First-principles data

ωB97X-D3(BJ) gives gaseous B(SMe)3 (name: tris(methanethiolato)borane) a B-S distance (center to ligand) of 1.796 Å and a S-B-S angle of 120 degrees.
ωB97X-D3(BJ) gives gaseous BS (name: boron monosulfide) a B-S distance of 1.605 Å.